First-principles data

Ba2Pt5Ga4 (Fmmm, no. 69) / DFT-r2SCAN / DOS within ~0.4 eV of EF: 0.367 states/eV per atom
(111)-oriented cubic Cs2HfBr6 surface, 12.4 Å thick film / DFT-PBEsol / surface formation energy: 0.1 J/m²
(11-20)-oriented WB2 surface (R-3m, no. 166), 9.0 Å thick film / DFT-r2SCAN / surface formation energy: 3.1 J/m²
thoreaulite (Ta2SnO6), vanadium substituting for tin, 1-in-4 replacement / r²SCAN+rVV10 / total spin magnetic moment of the cell: 3 μB / max. atomic spin moment ms: 2.177 μB
RbCrI3 (C2/m, no. 12) / r²SCAN+rVV10 / max. atomic spin moment ms: 3.844 μB
Pd6Cu2Ge (C2/m, no. 12) / optB86b-vdW / DOS within ~0.2 eV of EF: 0.473 states/eV per atom
(11-20)-oriented A-type Gd2O3 surface, 3.7 Å thick film / HISS / magnetic moment: 2.8 μB per atom
BaSiP2O8 (C2/m), Ge substituting for Si, 1 in 4 / DFT-PBEsol / calculated largest eigenvalue gap in the neighborhood of the Fermi level: 4.957 eV / calculated energy gap between occupied and unoccupied states: 4.957 eV
AgCu3Al6 (P3m1, no. 156), lead substituting for aluminum (PbAl) (site 2 of 6), 1-in-18 replacement / optB88-vdW / DOS within ~0.4 eV of EF: 0.315 states/eV per atom
Hf2Co2Au (P4/mbm, no. 127) / HISS / DOS within ~0.2 eV of EF: 0.559 states/eV per atom
ordered HfS1.4Se0.6 (Cm, no. 8), nanosheet, 1L nanosheet / r²SCAN+D3(BJ) / ionisation energy: 6.3 eV
TbCoC (P42/mmc, no. 131), neutral cobalt vacancy (VCo), 24-atom simulation cell / DFT-PBEsol / DOS within ~0.4 eV of EF: 2.730 states/eV per atom / degree of spin polarisation around EF: -80.72 % / total spin magnetic moment of the cell: 49.84 μB / max. atomic spin moment ms: 5.940 μB